Simulation summary

In experiments on KTaO3 (cubic perovskite, Pm-3m), the band gap is 3.57 eV (electroreflectance). DFT-HSE06 gives KTaO3 (potassium tantalate) (C2/c, monoclinic) a computed largest spacing between adjacent energy levels near the Fermi level of 4.964 eV and a computed highest occupied to lowest unoccupied eigenvalue gap of 4.964 eV.
DFT-HSE06 gives substitutional lutetium on the calcium site in CaWO4 (calcium tungstate) (C2/c, monoclinic) (1 out of 4) a computed largest spacing between adjacent energy levels near the Fermi level of 3.878 eV, a computed highest occupied to lowest unoccupied eigenvalue gap of 1.067 eV and a net magnetic moment of the simulation cell (spin only) of 1 Bohr magnetons.
BEEF-vdW predicts that WMo3Se4Te4 (Pmm2, orthorhombic) has a computed largest spacing between adjacent energy levels near the Fermi level of 0.798 eV and a computed highest occupied to lowest unoccupied eigenvalue gap of 0.798 eV.
mBEEF gives the neutral copper interstitial in ordered Cd0.5Hg0.5Te (P3121, trigonal) (36-atom supercell) a computed largest spacing between adjacent energy levels near the Fermi level of 0.860 eV and a computed highest occupied to lowest unoccupied eigenvalue gap of 0.000 eV.